crystal  space group  system  theory  result
BiSn₅Mg₆  C2/m, no. 12  antimony substitutional on tin (site 3 of 3), 1/10 substitution  DFT (PBEsol)  ΔE_sub 0.0 eV
ZnPb₅S₅Te  P1, no. 1  neutral lead monovacancy (next to 3 S), 24-atom simulation cell  MS0  calculated maximum gap around the Fermi energy 1.127 eV; calculated occupied-unoccupied gap 0.234 eV